DFT results

MACE-MPA-0 (machine-learned potential) gives Mg₂AsI (space group R3m) (+3% [112̄0] uniaxial strain) an energy relative to the unstrained cell of 3.560 meV/atom and a uniaxial stress, positive in tension of 1.173 GPa.
LAK predicts that cubic lead(II) zirconate (space group Pm3̄m) has a theoretical band gap of 3.01 eV.
MACE-MPA-0 (machine-learned potential) predicts that KCo₂Zn₉ (space group P6/mmm) has a lowest optical phonon at the zone centre (negative if imaginary) of -44.56 cm⁻¹.
PBE+D3(BJ) predicts that TaMoS₄ (space group P6̄m2) (-1% (0001) biaxial strain) has a lattice constant a of 3.196 Å, a lattice constant c of 12.04 Å, a density of 6.318 g/cm³, a mean distance to the nearest neighbour of 2.426 Å, a shortest distance from Mo to its first shell of neighbours of 2.408 Å and a longest distance from Mo to its first shell of neighbours of 2.408 Å.
PBE+U gives Cs₄MnGe₂O₇ (space group P1̄) an energy of formation of -2.02 eV per atom.
PET-OMAD-S (machine-learned potential) predicts that Sn₃GeSi₂N₈ (space group Imm2) has a lowest optical phonon at the zone centre (negative if imaginary) of 127.6 cm⁻¹.
GW (G0W0 from PBE) predicts that cubic SrF2 (space group Fm-3m) (-1.2% biaxial strain in the (110) plane) has a theoretical band gap of 10.27 eV.
DFT (PBE) gives TbFe₄Si₂ (space group Pmn2₁) a volume of 13.6 Å³ per atom.
DFT (PBEsol) predicts that face-centered cubic elemental tantalum (remark: doubtful: the cell is unstable against strain in DFT) has an elastic constant C11 of 106.5 GPa, an elastic constant C12 of 249.5 GPa and an elastic constant C44 of 51.40 GPa.
rev-vdW-DF2 gives Ga₃B₃N₅Sb (space group P3m1) a density of states within about 0.4 eV of the Fermi level of 0.083 states/eV per atom.
DFT (PBE) predicts that Au₂ZnO₄ (space group I4₁/amd) (remark: doubtful: it includes the strain energy of another functional's geometry) has an energy of formation of -0.43 eV per atom.
MACE-MPA-0+D3(BJ) (machine-learned potential) gives low cristobalite (silicon(IV) oxide) (-0.5% [001] uniaxial strain) an energy relative to the unstrained cell of 0.056 meV/atom and a uniaxial stress, positive in tension of -0.268 GPa.
DFT (r2SCAN) gives a free-standing 2D crystal of AsSbSeTe₂ (remark: doubtful) an ionization potential of 5.70 eV.
DFT (r2SCAN) gives TiTaRuCo₅ (space group Pmm2) (+2% (100) biaxial strain) a lattice constant a of 3.696 Å, a lattice constant b of 3.555 Å, a lattice constant c of 7.397 Å, a density of 10.67 g/cm³, a mean distance to the nearest neighbour of 2.531 Å and a shortest distance from Ti to its first shell of neighbours of 2.510 Å.
DFT (PBE) gives ZrWO5 (space group I4mm) a theoretical smallest direct gap of 1.440 eV.
DFT (PBEsol) predicts that HfCoNiSi₂ (space group F222) (chemically ordered, I4̄m2) has a lattice constant a of 5.204 Å, a lattice constant b of 5.206 Å, a lattice constant c of 9.652 Å, a density of 8.948 g/cm³ and a mean distance to the nearest neighbour of 2.356 Å.